Cu4Ge2Te5Se [P1] / MACE-MPA-0 (machine-learned potential) / bulk modulus 44 GPa
(100)-oriented In<sub>4</sub>SnTe<sub>5</sub> surface [I4/mmm], 8.8 Å thick film / optB88-vdW (remark: doubtful: it includes the strain energy of another functional's geometry) / surface energy σ 0.34 J/m^2
(110)-oriented Y<sub>5</sub>Cu<sub>4</sub>Ga surface [P4/mmm], 9.7 Å thick film / r2SCAN+D3(BJ) / calculated bandgap energy 0.00 eV
Ag<sub>2</sub>Cu<sub>5</sub>Al<sub>5</sub> [P3m1], Ni-on-Ag substitution (next to 9 Ag and 3 Cu), substituted fraction x = 1/8 / MACE-MPA-0 (machine-learned potential) / ΔE<sub>sub</sub> 0.37 eV
(100)-oriented ZrMnPt<sub>2</sub> surface [I4/mmm], 10.0 Å thick film / r2SCAN / net spin moment 1.04 μB/atom
BaW<sub>2</sub>O<sub>6</sub> [C2/m], K-on-Ba substitution, substituted fraction x = 1/4 / r2SCAN / ΔE<sub>sub</sub> 3.28 eV
Ti3GaN2 [P63/mmc], Zr substituting for Ti (3-fold site), 1 in 24 / r2SCAN / DOS near E<sub>F</sub> (about ±0.4 eV) 0.471 states/eV per atom
Cu2ZnGeTe4 [I-42m], Ta substituting for Zn, 1 in 4 / WC (remark: doubtful: it includes the strain energy of another functional's geometry) / ΔE<sub>sub</sub> 1.82 eV